Calculated properties

With rev-vdW-DF2//r²SCAN+rVV10, we obtain for trimethylindium adsorbed on a full inhibitor layer of butanethiol (bound by BuSH → C4H9S* + ½ H2; 5.6 per nm²) on bare TiN(100) (1.78 nm² cell) (remark: not checked against measurements; its electronic state is in doubt; the reference layer relaxed to a lower form) a molecular adsorption energy (negative if bound) of -0.33 eV.
Calculations on Mo(CO)6 adsorbed on bare CoSi₂(111) with the surface stacking sequence Si/Co/Si (1.10 nm² cell) with r²SCAN+rVV10 (remark: not checked against measurements; a lower, reacted state exists; includes a rearrangement of the surface; the adsorbed molecule has a nearly broken bond) yield a molecular adsorption energy (negative if bound) of -0.99 eV.
With r²SCAN+rVV10, we obtain for bis(ethylcyclopentadienyl)ruthenium adsorbed on a full inhibitor layer of (dimethylamino)trimethylsilane (bound by SiMe3(NMe2) → SiC5H14N* + ½ H2; 1.9 per nm²), less one molecule per cell, on bare copper(110) (1.08 nm² cell) (remark: not checked against measurements) a molecular adsorption energy (negative if bound) of -1.42 eV.
Calculations on MoCl5 adsorbed on hydroxylated hexagonal La2O3(0001), with 10.0 OH per nm² (1.20 nm² cell) with rev-vdW-DF2//r²SCAN+rVV10 (remark: not checked against measurements; includes a rearrangement of the surface; the slab has a lower form; the surface has many forms, and lower ones may exist) yield a molecular adsorption energy (negative if bound) of -3.99 eV.
With rev-vdW-DF2//r²SCAN+rVV10, we obtain for SiCl4 adsorbed on Si₀.₅Ge₀.₅(100)-(2×1):H (1 H per dimer atom) (1.22 nm² cell) (remark: not checked against measurements; one random arrangement of the alloy) a molecular adsorption energy (negative if bound) of -0.30 eV.
Calculations on methoxo(methyl)bis(methylcyclopentadienyl)hafnium adsorbed on SiO₂ (amorphous, dried, strained exposed Si, 1.4 free OH/nm²) (1.45 nm² cell) with optB88-vdW//r²SCAN+rVV10 (remark: not checked against measurements; one patch of a glass that a learned potential made; the slab has a lower form) yield a molecular adsorption energy (negative if bound) of -2.27 eV.
With rev-vdW-DF2//r²SCAN+rVV10, we obtain for bis(cyclopentadienyl)cobalt adsorbed on amorphous HfO₂ film surface with an areal OH density of 6.7/nm² (1.19 nm² cell) (remark: not checked against measurements; one patch of a glass that a learned potential made) a molecular adsorption energy (negative if bound) of -0.90 eV.
With optB88-vdW//r²SCAN+rVV10, we obtain for Mo(CO)6 adsorbed on a full inhibitor layer of N,N-dimethylaniline (bound by PhNMe2 → C8H10N* + ½ H2; 2.0 per nm²) on bare molybdenum(110) (1.54 nm² cell) (remark: not checked against measurements) a molecular adsorption energy (negative if bound) of -0.71 eV.
Calculations on (cyclopentadienyl)tris(dimethylamido)hafnium adsorbed on hydroxylated rutile SnO₂(110) surface, terminal OH density 4.7 nm⁻² and bridging OH density 4.7 nm⁻² (1.29 nm² cell) with rev-vdW-DF2//r²SCAN+rVV10 (remark: not checked against measurements; an electron probably moves on adsorption; sensitive to the slab's thickness) yield a molecular adsorption energy (negative if bound) of -0.84 eV.
With HSE06-D3(BJ)//r²SCAN+rVV10, we obtain for tetrakis(dimethylamido)hafnium adsorbed on a full inhibitor layer of phenol (bound by phenol → C6H5O* + H*; 1.7 per nm²), less one molecule per cell, on a-Si₃N₄ slab terminated by NH₂ (4.3 nm⁻²) and NH (4.3 nm⁻²) (1.16 nm² cell) (remark: not checked against measurements; one patch of a glass that a learned potential made; the slab has a lower form) a molecular adsorption energy (negative if bound) of -1.23 eV.
With HSE06-D3(BJ)//r²SCAN+rVV10, we obtain for tetrakis(dimethylamido)hafnium adsorbed on a full inhibitor layer of (dimethylamino)trimethylsilane (bound by SiMe3(NMe2) + H* → SiC3H9* + C2H7N; 2.5 per nm²) on NH₂/OH/NH-terminated amorphous Si₂N₂O (1.7, 3.4 and 3.4 groups/nm², respectively) (1.18 nm² cell) (remark: not checked against measurements; one patch of a glass that a learned potential made; the slab has a lower form) a molecular adsorption energy (negative if bound) of -0.71 eV.
With ωB97M-V//r²SCAN+rVV10, we obtain for tetrakis(dimethylamido)hafnium adsorbed on a full inhibitor layer of (dimethylamino)trimethylsilane (bound by SiMe3(NMe2) + H* → SiC3H9* + C2H7N; 3.4 per nm²) on Si(100)-(2×1), with one OH and one H on each dimer, and every OH on the same side of the row (1.18 nm² cell) (remark: not checked against measurements) a molecular adsorption energy (negative if bound) of -0.67 eV.
Calculations on H2O adsorbed on a full inhibitor layer of octylphosphonic acid (bound by OctPO3H2 → PC8H18O3* + ½ H2; 5.4 per nm²) on bare W(110) (1.48 nm² cell) with optB88-vdW//r²SCAN+rVV10 (remark: r2SCAN+rVV10 missed its lab check on layers' densities and losses) yield a molecular adsorption energy (negative if bound) of -0.44 eV.
With optB88-vdW//r²SCAN+rVV10, we obtain for bis(cyclopentadienyl)ruthenium adsorbed on clean NiSi(010) (Pnma setting, b the shortest axis) (1.13 nm² cell) (remark: not checked against measurements; the adsorbed molecule has a nearly broken bond; the slab has a lower form) a molecular adsorption energy (negative if bound) of -2.01 eV.
With optB88-vdW//r²SCAN+rVV10, we obtain for HfCl4 adsorbed on a full inhibitor layer of butylphosphonic acid (bound by BuPO3H2 + OH* → PC4H10O3* + H2O; 1.4 per nm²), less one molecule per cell, on model native oxide of W: a-WO₃, 4.1 OH nm⁻² (1.46 nm² cell) (remark: not checked against measurements; one patch of a glass that a learned potential made) a molecular adsorption energy (negative if bound) of -1.14 eV.
Calculations on Hf(NO3)4 adsorbed on Co native oxide surface model: wurtzite CoO(0001), 5.7 OH/nm², all bridging (1.40 nm² cell) with HSE06-D3(BJ)//r²SCAN+rVV10 (remark: not checked against measurements; includes a rearrangement of the surface; the adsorbed molecule has a nearly broken bond) yield a molecular adsorption energy (negative if bound) of -2.77 eV.
Calculations on HfCl4 adsorbed on a full inhibitor layer of aniline (bound by aniline → C6H6N* + ½ H2; 3.3 per nm²) on bare ruthenium(101̄0) (0.92 nm² cell) with rev-vdW-DF2//r²SCAN+rVV10 (remark: not checked against measurements; its electronic state is in doubt; r2SCAN+rVV10's magnetism here may be an artefact) yield a molecular adsorption energy (negative if bound) of -0.65 eV.
Calculations on MoO2Cl2 adsorbed on a full inhibitor layer of butylphosphonic acid (bound by BuPO3H2 → PC4H10O3* + ½ H2; 5.4 per nm²) on bare cobalt(0001) (1.47 nm² cell) with r²SCAN+rVV10 (remark: not checked against measurements) yield a molecular adsorption energy (negative if bound) of -0.42 eV.
Calculations on TiCl4 adsorbed on a full inhibitor layer of (dimethylamino)trimethylsilane (bound by SiMe3(NMe2) + H* → SiC3H9* + C2H7N; 3.4 per nm²) on amorphous TiO2 with 4.1 OH per nm² (1.46 nm² cell) with rev-vdW-DF2//r²SCAN+rVV10 (remark: not checked against measurements; one patch of a glass that a learned potential made) yield a molecular adsorption energy (negative if bound) of -0.69 eV.
With r²SCAN+rVV10, we obtain for MoCl5 adsorbed on a full inhibitor layer of bis(dimethylamino)dimethylsilane (bound by SiMe2(NMe2)2 → SiC4H12N* + C2H6N*; 1.3 per nm²), less one molecule per cell, on distorted cubic TaN(100), bare (1.54 nm² cell) (remark: not checked against measurements; its electronic state is in doubt; the ideal slab's distortion is peculiar to this cell) a molecular adsorption energy (negative if bound) of -8.40 eV.
With r²SCAN+rVV10, we obtain for MoCl5 adsorbed on a full inhibitor layer of 2,2,6,6-tetramethyl-3,5-heptanedione (enol) (bound by Hthd + OH* → C11H19O2* + H2O; 1.8 per nm²), less one molecule per cell, on amorphous Al₂O₃ film surface with an areal OH density of 7.2/nm² (1.11 nm² cell) (remark: not checked against measurements; energies may be too low, as the slab itself rearranged; one patch of a glass that a learned potential made; the slab has a lower form) a molecular adsorption energy (negative if bound) of -2.13 eV.
With ωB97M-V//r²SCAN+rVV10, we obtain for H2 adsorbed on amorphous Ta₂O₅ with 4.7 OH/nm² after O-H* + Ru(dmpd)2 → O-Ru(dmpd)* + Hdmpd (1.27 nm² cell) (remark: not checked against measurements; one patch of a glass that a learned potential made; the precursor's own reaction is doubtful; the reference surface relaxed to a lower form; the slab has a lower form) a molecular adsorption energy (negative if bound) of -0.48 eV.
Calculations on H2 adsorbed on disordered RuO2 layer on Ru(0001), with 3.8 OH per nm² (a model of ruthenium's native oxide), carrying the product of O-H* + MoOF4 → O-MoOF3* + HF (1.57 nm² cell) with rev-vdW-DF2//r²SCAN+rVV10 (remark: not checked against measurements; its electronic state is in doubt; one patch of a glass that a learned potential made) yield a molecular adsorption energy (negative if bound) of -0.08 eV.
Calculations on tricarbonyl(trimethylenemethane)ruthenium adsorbed on a full inhibitor layer of ethanol (bound by EtOH + OH* → C2H5O* + H2O; 3.4 per nm²), less one molecule per cell, on OH-terminated a-MoO₃ (4.1 OH/nm²) as a model for molybdenum native oxide (1.46 nm² cell) with rev-vdW-DF2//r²SCAN+rVV10 (remark: not checked against measurements; one patch of a glass that a learned potential made) yield a molecular adsorption energy (negative if bound) of -0.56 eV.